DFT results

Formula, Symmetry, System, Theory, Average isomer shift relative to InSb [mm/s]
Y10NiSb5, "Pmc2_1, No. 26", Sb-121 Moessbauer spectrometry, r²SCAN+rVV10, 1.77